DFT results

According to DFT-HSE06, Al-site Zr adjacent to interstitial N (Zr_{Al}–N_{i}) in w-aluminum nitride (lowest-energy configuration for each charge state) (remark: not checked against measurements) has a transition level above the valence band top at a hydrostatic volume change of +1.5% (+1/0) of 1.879 eV, a transition level above the valence band top at +2% biaxial strain in the (001) plane (+1/0) of 1.619 eV, a transition level above the valence band top at -1% strain under uniaxial stress along [100] in the most favourable orientation (+1/0) of 1.978 eV and a transition level above the valence band top at +1% strain under uniaxial stress along [100] in the most favourable orientation (+1/0) of 1.848 eV.
At the PBEsol on rescaled r²SCAN geometries level, an extra B atom in amorphous Ta4N5 (in one cell, at the most stable site, with nearby atoms N 1.44, N 1.44, N 1.47, Ta 2.55, Ta 2.56, Ta 2.77, Ta 2.85, Ta 3.01 Å away, without zero-point energy) (remark: not checked against measurements; a most stable site has a host atom moved to another place, and a lower one may have been missed; a learned potential made the glass) shows a solution energy at the most stable site (per atom, from α-rhombohedral B) of -0.85 eV.
According to PBE0-D3(BJ)//ωB97X-D3(BJ), the gas-phase oxidative addition Ru(Me-amd)2(CO) + SiH2Cl2 → Ru(Me-amd)2(SiH2Cl)Cl(CO) (Me-amd: N,N'-dimethylacetamidinate) (remark: the same calculation in ωB97M-V missed its lab check on activation energies) has an activation enthalpy at 298 K (from separated reactants, singlet path) of -14.2 kJ/mol.
According to ωB97M-V//r²SCAN+rVV10, the reaction La* + 3 HCl(g) + TMEDA(g) → La vacancy holding 3 H + LaCl3(TMEDA)(g) (TMEDA = tetramethylethylenediamine) at a top La atom (originally bonded to 6 O) on bare hexagonal La2O3(0001) (1.20 nm² cell) (remark: not checked against measurements) has an overall reaction energy per atom removed of -3.23 eV.
According to DFT-r2SCAN, Be diffusion by exchange with a vacancy in tantalum carbide (space group Fm-3m) (substitutional on the C site, paired with V_C) has a Bader charge of Be (at the transition state) of 0.97 e, a magnetic moment of Be (at the transition state) of 0 μB, a relaxation volume (at the transition state) of 5.2 Å³, a shortest Be-C distance (at the transition state) of 2.06 Å and a shortest Be-Ta distance (at the transition state) of 2.13 Å.
At the rev-vdW-DF2 level, the elementary step HCOOH* → HCO* + OH* over Mo(110) in the presence of 1.7 preadsorbed (CH3)3CN species per nm² (simulation cell of 1.75 nm² in the surface plane) shows a C-O distance in the transition state (breaking bond) of 1.75 Å, a magnitude of the transition state's imaginary frequency (rigid slab) of 353 cm-1, a net Bader charge on the adsorbate in the transition state of -1.17 e and a zero-point correction to the forward barrier of -0.07 eV.
At the rev-vdW-DF2//r²SCAN+rVV10 level, the reaction O-Si(OMe)3* + H2O → O-Si(OH)(OMe)2* + MeOH (co-reactant's ligand exchange; following O-H* + Si(OMe)4 → O-Si(OMe)3* + MeOH; the grafted Si is bonded to one O of the surface) on α-cristobalite SiO2(101) at a hydroxyl coverage of 4.9 nm⁻² (one OH per silanol Si) (periodic cell with a 1.63 nm² cross section) (remark: r2SCAN+rVV10 missed its lab check on barriers; a higher saddle may lie on the way) shows an activation barrier (from the adsorbed state) of 1.14 eV, a transition-state energy (relative to the separated reactants) of 0.43 eV and a reverse barrier (from the adsorbed products) of 0.84 eV.
According to DFT-PBEsol, Ir self-diffusion along the Σ11 (113)[1-10] symmetric tilt grain boundary in fcc Ir (remark: the same calculation in r2SCAN missed its lab check) has a formation energy of the Ir vacancy of 1.67 eV and a formation energy of the Ir self-interstitial of 6.27 eV.
At the rev-vdW-DF2 level, the CH2OH* → HCHO* + H* step on Al-terminated D0₂₃-ZrAl3(110) (remark: not checked against measurements) shows a reaction energy (each species adsorbed separately) of -0.36 eV.
According to RPBE, diffusion of the pair of substitutional Al and a vacancy on Ni sites along the (011) twin boundary in MnP-type NiSi (remark: not checked against measurements) has a segregation energy from the same defect in bulk NiSi (negative if bound) of -0.62 eV.
At the DFT-HSE06 level, an extra carbon atom in an interstitial position near the Al2O3/SiC(0001) boundary (4H polytype) (0.7 Å into the amorphous Al2O3 from interface 1, the Si face, (0001), of 4H-SiC against Al2O3, bonded to 1 C + 3 Si at charge +2, bonded to 4 Si at charge -2) (remark: one site in one model; includes a wider rearrangement of the stack; the defect moves or rebonds away from this site; not converged with the cell's size; this method missed its lab check) shows an effective correlation energy U (charge -1) of -1.10 eV.
At the r²SCAN on HSE06 geometries level, a substitutional Pt dopant adjacent to a substitutional Sn dopant (Pt_{Si}–Sn_{Si}) in diamond cubic silicon (charge +1, spin 1/2, about Cs symmetry, nucleus: Sn with 3 Si at 2.55 to 2.56 Å and 1 Pt at 2.59 Å, part of the defect, 3.92 Å from the atom with the most spin) shows a net spin on the atom (in its Voronoi cell) of 0.008 electrons.